Hf2TiSiO8 [P2/m] by r²SCAN => mean distance from the Ti site to its 6 nearest neighbours 1.972 Å
HfTiS2Se2 [P2/m] by r2SCAN+D3(BJ) => mean distance from the Ti site to its 6 nearest neighbours 2.524 Å